Calculated properties

Q: What does LDA (VWN) give for 1T-PdTe2?
A: The near-Fermi-level density of states (DOS, window half-width ≈ 0.2 eV) is 0.484 states/eV per atom and the average Fermi velocity is 6.773 10⁵ m/s.

Task: estimate the DFT (PBE) result for Ti2NbIr2Ni (space group Pmma).
Answer: volume 15 Å³ per atom